zinc-blende AlAs (F-43m), I on As's site by DFT (r2SCAN) => d_min(I–Al), q = +2 2.81 Å, off-center displacement of I (charge state +2) 0.02 Å, d_min(I–Al), q = +1 2.78 Å, off-center displacement of I (charge state +1) 0.10 Å, d_min(I–Al), q = 0 2.77 Å, off-center displacement of I (charge state 0) 0.08 Å
single gas-phase pair of neutral Co and Ba atoms, lowest-lying state found, measured from the free-atom dissociation limit by scalar-relativistic CCSD(T) (remark: not checked against measurements) => potential energy of interaction with the atoms 0.45 Å apart 3052.4 eV, potential energy of interaction with the atoms 0.5 Å apart 2174.1 eV, potential energy of interaction with the atoms 0.6 Å apart 1181.7 eV, potential energy of interaction with the atoms 0.7 Å apart 693.0 eV, potential energy of interaction with the atoms 0.8 Å apart 413.8 eV, potential energy of interaction with the atoms 0.9 Å apart 246.0 eV
amorphous indium-zinc oxide (1:1 In:Zn), Zn atom (neighbours O at 1.97, 1.99, 2.13 and 2.17 Å; H at 1.76 Å; nearest metal Zn at 2.92 Å; 1.76 Å from the defect) at interstitial H (charge 0; as H on metal; nearest metals Zn at 1.7 Å, Zn at 1.8 Å, In at 3.0 Å, In at 3.1 Å and Zn at 3.2 Å) by LAK on r2SCAN geometries (remark: a learned potential made the glass; the structure isn't a minimum in HSE06; the isotropic part lacks core polarization; this form is never the stable one in HSE06) => contact hyperfine coupling to the Zn-67 nucleus -25.6 MHz, smallest-magnitude principal value of the ⁶⁷Zn hyperfine tensor -7.7 MHz, intermediate-magnitude principal value of the ⁶⁷Zn hyperfine tensor -27.4 MHz, largest-magnitude ⁶⁷Zn A-tensor principal component -41.5 MHz
bare RuAl(110) surface, C atom (bonded to 3 H and C) of intact adsorbed Pt(MeCp)Me3, adsorbate coverage of 1.00 per nm² by r2SCAN+rVV10 (remark: partly dissociated, with a bond stretched by over 18%; at best metastable, as a reacted form is lower) => distance from C to its nearest bonded H neighbour 1.09 Å, longest C–H bond length 1.12 Å, C–C bond length 1.50 Å, vertical position with respect to the top non-H surface atom prior to adsorption 2.7 Å
a-In–Ga–Zn–O with cation ratio In:Ga:Zn = 1:3:6, In atom (bonded to 5 O; 3.59 Å from the defect) at an O vacancy (charge +2; the missing O was bonded to 2 In, 1 Ga and 1 Zn; nearest metals In at 2.0 Å, Zn at 2.2 Å, Ga at 2.3 Å, In at 2.7 Å and Zn at 3.3 Å) by HSE06 on r2SCAN geometries (remark: such values missed their lab check, which had only other elements; a learned potential made the glass; includes a lasting rearrangement of the glass) => ¹¹⁵In quadrupole coupling C_Q (eQV_zz/h) 293 MHz
a-In–Ga–Zn–O with cation ratio In:Ga:Zn = 3:2:1, O atom (bonded to 2 In, 1 Ga and 1 Zn; 3.33 Å from the defect) at an O vacancy (charge +2; the missing O was bonded to 2 In and 1 Ga; nearest metals In at 2.2 Å, Ga at 2.3 Å, In at 2.6 Å, In at 3.0 Å and Ga at 3.4 Å) by DFT (r2SCAN) (remark: not checked against measurements; a learned potential made the glass; without the cell's charged background, about 0.2 eV higher per unit of positive charge; with the core hole its sign may differ) => initial-state contribution to the O 1s binding energy shift from the average over O atoms in the defect-free film 0.29 eV, initial-state contribution to the O 1s binding energy shift, referenced to the same atom with no defect present -0.09 eV
[MoO₂(C₃H₃O₄)(OH)(H₂O)](aq), octahedral, singlet, ligand bound by 2 carboxyl O, protonated at carboxyl O; ligand, in any protonation state: malonate by ωB97M-V/SMD//B3LYP-D4 with 12 explicit outer waters => summed IAO partial charge of the outer waters 0.20 e
InSb, point defect Ga_In by r2SCAN+rVV10 with HSE06 band edges (remark: this method missed its lab check) => only stable charge state q 0.00 e
Si, Se_Si–Fᵢ complex, defect charge 0, near-Cs geometry, strictly C1 by DFT (r2SCAN) => F–Si bond length at the defect (64-site supercell, single k-point) 1.622 Å, total spin magnetic moment 1 μB
W(CO)₆ adsorbed on the α-cristobalite SiO₂ (101) surface with 2.4 OSiMe3 nm⁻² and 2.4 OH nm⁻², molecular adsorption, coverage 0.61 nm⁻² by ωB97M-V//r2SCAN+rVV10 (remark: not checked against measurements; one of several forms of this termination) => adsorbate binding energy Eb (more negative = stronger binding) -0.55 eV
pristine W(110), reaction ZrCp(NMe2)3 → Zr(C5H5)(NMe2)2* + NMe2* (ZrCp(NMe2)3 = (cyclopentadienyl)tris(dimethylamido)zirconium), cell footprint 1.13 nm², gas pressure set to 10 Pa by transition-state theory on optB88-vdW//r2SCAN+rVV10 (remark: r2SCAN+rVV10 missed its lab check on sticking probabilities; crowded by its periodic images; the adsorbed molecule has a nearly broken bond; the product can fall back, so it assumes a further step that takes 1 s; with estimated vibrations) => lg(r_net / s⁻¹) per site, competing pathways excluded, T = 150 °C 0.4, lg(r_net / s⁻¹) per site, competing pathways excluded, T = 250 °C 1.3, lg(r_net / s⁻¹) per site, competing pathways excluded, T = 350 °C 0.7, lg(r_net / s⁻¹) per site, competing pathways excluded, T = 450 °C 0.3
amorphous HfO2 on amorphous InGa3Zn2O8, O atom (bonded to 1 N at 1.49 Å, 1 Ga at 1.91 Å and 1 Zn at 2.19 Å; bonded to the added N; 6.0 Å into the amorphous InGa3Zn2O8 from the interface) at an O vacancy with added N (charge +1; 6.7 Å into the amorphous InGa3Zn2O8 from the interface) in a stack by HSE06 ΔSCF (remark: atoms' shifts narrowly missed their lab check; one small model of the interface; includes a wider rearrangement of the stack) => O 1s core-level shift (CLS) referenced to the same atom in the defect-free cell 2.11 eV